r2SCAN + dilute-defect thermodynamics run on zirconium trialuminide (Al3Zr) [Pm-3m], native Al interstitial, lowest-energy non-dumbbell interstitial found, in an open site (remark: not checked against measurements) finished: apparent defect formation energy at 300 °C, stoichiometric composition = 3.43 eV, effective formation energy at 300 °C with 0.2 at.% excess Al = 3.20 eV, effective formation energy at 300 °C with 0.2 at.% excess Zr = 3.69 eV
PBEsol + dilute-defect thermodynamics run on Al8Mo3 [C2/m], interstitial Mo, in an open site, not as a dumbbell, lowest such form found, cell with β = 101° (remark: not checked against measurements) finished: apparent defect formation energy at 300 °C, stoichiometric composition = 5.58 eV, effective formation energy at 300 °C with 0.2 at.% excess Al = 6.92 eV, effective formation energy at 300 °C with 0.2 at.% excess Mo = 4.34 eV
RPBE + dilute-defect thermodynamics run on Al3Pd2 [P-3m1], Al-on-Pd antisite (remark: not checked against measurements) finished: apparent defect formation energy at 300 °C, stoichiometric composition = 0.48 eV, effective formation energy at 300 °C with 0.2 at.% excess Al = -0.02 eV, effective formation energy at 300 °C with 0.2 at.% excess Pd = 1.31 eV
PBEsol + dilute-defect thermodynamics run on AlAu [P21/m], native Au interstitial, (Au-Al)_Al split interstitial, lowest-energy variant among those tried, cell angle β = 92° (remark: not checked against measurements) finished: apparent defect formation energy at 300 °C, stoichiometric composition = 1.79 eV, effective formation energy at 300 °C with 0.2 at.% excess Al = 2.27 eV, effective formation energy at 300 °C with 0.2 at.% excess Au = 1.30 eV
r2SCAN + dilute-defect thermodynamics run on calcium disilicide (CaSi2) [R-3m], Ca-on-Si antisite, 6-fold site of 3m symmetry, lowest-energy relaxed geometry located (remark: not checked against measurements) finished: apparent defect formation energy at 300 °C, stoichiometric composition = 4.06 eV, effective formation energy at 300 °C with 0.2 at.% excess Ca = 1.10 eV, effective formation energy at 300 °C with 0.2 at.% excess Si = 5.54 eV
r2SCAN + dilute-defect thermodynamics run on CoSi [P213], Si on Co's site paired with interstitial Co, lowest such form found (remark: not checked against measurements) finished: apparent defect formation energy at 300 °C, stoichiometric composition = 6.43 eV, effective formation energy at 300 °C with 0.2 at.% excess Co = 6.98 eV, effective formation energy at 300 °C with 0.2 at.% excess Si = 5.33 eV
PBEsol + dilute-defect thermodynamics run on titanium disilicide (TiSi2) [Cmcm], native Ti interstitial, lowest-energy non-dumbbell interstitial found, in an open site (remark: not checked against measurements) finished: apparent defect formation energy at 300 °C, stoichiometric composition = 5.79 eV, effective formation energy at 300 °C with 0.2 at.% excess Si = 6.84 eV, effective formation energy at 300 °C with 0.2 at.% excess Ti = 4.28 eV
PBEsol + dilute-defect thermodynamics run on pentamolybdenum trisilicide (Mo5Si3) [I4/mcm], native Si interstitial, two Si atoms sharing one Si site, pair axis roughly ∥ ⟨001⟩ (remark: not checked against measurements) finished: apparent defect formation energy at 300 °C, stoichiometric composition = 4.74 eV, effective formation energy at 300 °C with 0.2 at.% excess Mo = 5.57 eV, effective formation energy at 300 °C with 0.2 at.% excess Si = 3.88 eV
RPBE + dilute-defect thermodynamics run on AlRe2 [I4/mmm], vacant Re site (remark: the same calculation in r2SCAN missed its lab check on diffusion in compounds) finished: apparent defect formation energy at 300 °C, stoichiometric composition = 2.42 eV, effective formation energy at 300 °C with 0.2 at.% excess Al = 1.98 eV, effective formation energy at 300 °C with 0.2 at.% excess Re = 2.87 eV
PBEsol + dilute-defect thermodynamics run on MoAl5 [R-3c], vacant Mo site (remark: the same calculation in r2SCAN missed its lab check on diffusion in compounds) finished: apparent defect formation energy at 300 °C, stoichiometric composition = 1.23 eV, effective formation energy at 300 °C with 0.2 at.% excess Al = 0.48 eV, effective formation energy at 300 °C with 0.2 at.% excess Mo = 3.07 eV
RPBE + dilute-defect thermodynamics run on RuAl [Pm-3m], Al on Ru's site (remark: not checked against measurements; uses lower magnetic states in which it wasn't relaxed) finished: apparent defect formation energy at 300 °C, stoichiometric composition = 1.06 eV, effective formation energy at 300 °C with 0.2 at.% excess Al = 0.00 eV, effective formation energy at 300 °C with 0.2 at.% excess Ru = 2.11 eV
PBEsol + dilute-defect thermodynamics run on Al3Pt2 [P-3m1], native Al interstitial, lowest-energy non-dumbbell interstitial found, in an open site (remark: not checked against measurements) finished: apparent defect formation energy at 300 °C, stoichiometric composition = 1.21 eV, effective formation energy at 300 °C with 0.2 at.% excess Al = 0.54 eV, effective formation energy at 300 °C with 0.2 at.% excess Pt = 2.02 eV
RPBE + dilute-defect thermodynamics run on Al2Sc [Fd-3m], Sc on Al's site (remark: not checked against measurements) finished: apparent defect formation energy at 300 °C, stoichiometric composition = 1.38 eV, effective formation energy at 300 °C with 0.2 at.% excess Al = 2.75 eV, effective formation energy at 300 °C with 0.2 at.% excess Sc = 0.00 eV
PBEsol + dilute-defect thermodynamics run on PtAl2 [Fm-3m], Pt on Al's site (remark: not checked against measurements) finished: apparent defect formation energy at 300 °C, stoichiometric composition = 2.65 eV, effective formation energy at 300 °C with 0.2 at.% excess Al = 3.73 eV, effective formation energy at 300 °C with 0.2 at.% excess Pt = 2.12 eV
RPBE + dilute-defect thermodynamics run on HfSi [Pnma], Si on Hf's site, lowest such form found (remark: not checked against measurements) finished: apparent defect formation energy at 300 °C, stoichiometric composition = 2.89 eV, effective formation energy at 300 °C with 0.2 at.% excess Hf = 6.89 eV, effective formation energy at 300 °C with 0.2 at.% excess Si = 0.00 eV
RPBE + dilute-defect thermodynamics run on Ru2Si [Pnma], vacant Ru site, 4-fold Wyckoff position with site symmetry .m., lowest-energy such configuration found (remark: the same calculation in r2SCAN missed its lab check on diffusion in compounds) finished: apparent defect formation energy at 300 °C, stoichiometric composition = 1.38 eV, effective formation energy at 300 °C with 0.2 at.% excess Ru = 1.72 eV, effective formation energy at 300 °C with 0.2 at.% excess Si = 1.05 eV